DFT results

## Al$_{0.54}$Ca$_{0.3}$Si$_{0.16}$O$_{0.745}$N$_{0.457}$ glass
r2SCAN+rVV10 results
remark: a learned potential made the glass
average Al Born effective charge Z*: 2.51 e
average Ca Born effective charge Z*: 2.37 e
average N Born effective charge Z*: -2.29 e
average O Born effective charge Z*: -2.00 e
average Si Born effective charge Z*: 2.95 e

## Te$_{33.33}$O$_{66.67}$ glass, nickel atom occupying a tellurium site
HSE results
remark: this method failed its lab check; a learned potential made the glass
site-to-site spread (1σ) of the (-1/-2) transition level above the valence band maximum: 0.28 eV